MACE-MPA-0 (machine-learned potential) predicts that monoclinic Au6Pd2Hf [C2/m] has an E_form of -0.33 eV/atom.

PBEsol predicts that tetragonal ordered Hf0.5Zr0.5Ga [I-4m2] (remark: without LO-TO splitting) has a highest Γ-point phonon frequency of 259 1/cm.

HSE06 gives the (101) surface of Ta4IrCo [P4/mcc] (5.9 Å film) a theoretical band-gap energy of 0.00 eV.

HISS+SOC predicts that the monoclinic TlRbO(0 1 0) surface [C2/m] (11.0 Å slab) has an ionization potential of 3.69 eV.

r2SCAN predicts that a neutral In-on-Sb antisite defect (InSb) (next to 3 B) in monoclinic InB4Sb5 [Cm] (relative to the pure elements, supercell of 30 atoms) has a defect formation energy of 0.76 eV.

HSE06 gives the orthorhombic Rh3GeBi2(1 0 0) surface [Cmc2_1] (5.8 Å slab) a vacuum work function of 4.28 eV.

LDA predicts that Sc3CoAl3Sn2 [P31m] has a density of states within about 0.4 eV of the Fermi energy of 0.464 states/eV per atom.

r2SCAN predicts that tetragonal CuAg7 [I4/mmm] has a density of states within about 0.4 eV of the Fermi energy of 0.266 states/eV per atom.

HSE06 gives the (100) surface of In2Al3P5 [C2] (4.4 Å film) an E_vac − E_CBM of 3.86 eV.

r2SCAN gives the (100) surface of Na3H2I [Immm] (8.6 Å film) a γ_surf of 0.30 J m⁻².

r2SCAN+D3(BJ) predicts that a neutral H interstitial defect (H_i) in tetragonal Zn2MgO3 [I-4m2] (relative to the pure elements, supercell of 30 atoms) (remark: doubtful: it includes the strain energy of another functional's geometry) has a defect formation energy of 1.70 eV.

r2SCAN gives tetragonal Al8Cu2Ni2PtCo3 [I4mm] a net magnetic moment μ of 0.13 Bohr magnetons per atom.

r2SCAN+rVV10 gives a Fe dopant on a Mo site (Fe_Mo) (3-fold site) in trigonal VMoS3Te [P3m1] (sublattice concentration 1/6) a density of states within about 0.4 eV of the Fermi energy of 0.349 states/eV per atom, a near-EF spin polarization of 14.64 %, a net magnetic moment of the simulation cell (spin only) of 7.656 μB and a maximum site-projected spin moment of 2.449 μB.

SCAN+rVV10 gives MgCd2ZnTe2S2 [Cmm2] an E_form of -0.76 eV/atom.

PBEsol predicts that a Ce dopant on a La site (CeLa) in cubic Pd7La [Fm-3m] (sublattice concentration 1/4) has an energy of substitution of -0.70 eV.

r2SCAN gives a (010)-oriented slab of AgPd5 (≈12 Å thick, Pd → Au substitution at the outermost Pd sites) a vacuum work function of 5.17 eV.

HSE06 predicts that the monoclinic Sn2AgNi3Sb(0 1 0) surface [Cm] (6.2 Å slab) has a density of states within about 0.2 eV of the Fermi energy of 0.362 states/eV per atom.

PBEsol predicts that monoclinic Pt2RbSe2S [C2/m] has an E_form of -0.65 eV/atom.

LDA gives the tetragonal MoTiN(1 0 0) surface [P4/nmm] (7.6 Å slab) a density of states within about 0.2 eV of the Fermi energy of 0.750 states/eV per atom.

optPBE-vdW gives an atomically thin sheet of monoclinic Sn3VS3Se5 [Pm] (layer number N = 1) a theoretical band-gap energy of 0.00 eV.

HSE06 predicts that a neutral S vacancy defect (VS) (next to 4 Cd) in orthorhombic ZnCd3S2Te2 [Pmm2] (calculated in a cell of 32 atoms) has a theoretical maximum gap around the Fermi energy of 1.866 eV and a theoretical energy gap between occupied and unoccupied states of 1.866 eV.

PBEsol gives a Re dopant on a Mn site (ReMn) in cubic Co2MnGe [Fm-3m] (sublattice concentration 1/8) a density of states within about 0.4 eV of the Fermi energy of 0.467 states/eV per atom, a net magnetic moment of the simulation cell (spin only) of 40 μB and a maximum site-projected spin moment of 3.070 μB.

PBEsol gives the (11-20) surface of BaLa2Co [R3m] (6.1 Å film) a nearest-neighbor distance averaged over all atoms of 2.709 Å, a film thickness (nucleus to nucleus) of 7.300 Å and a minimum distance between any two atoms of 2.359 Å.

DD-PBE0 gives YAP (AlYO3) a theoretical maximum gap around the Fermi energy of 8.314 eV and a theoretical energy gap between occupied and unoccupied states of 8.314 eV.